Simulation summary

a-HfO2 carrying 6.7 OH nm⁻², 3.3 nm⁻² of which were then replaced by Br, recoil ejection of Hf from the surface, kick along the outward normal to Hf, 5 Hf-O and 2 Hf-Br bonds to the surface, 3.55 Å below the highest atom, 1.19 nm² cell at 0 K, one trajectory at 22.43 eV recoil by r²SCAN molecular dynamics (remark: may be off, as the trajectory didn't conserve energy well; a learned potential made the glass) -> off-normal angle of the HfBrO(OH) trajectory as it gets clear of the surface 16 °, in-plane translational energy of HfBrO(OH) on leaving the surface 0.10 eV, ro-vibrational KE of HfBrO(OH) upon detachment from the surface 2.62 eV, slab kinetic energy as HfBrO(OH) clears the surface 5.44 eV, maximum atomic displacement in the slab as the HfBrO(OH) clears the surface 2.28 angstrom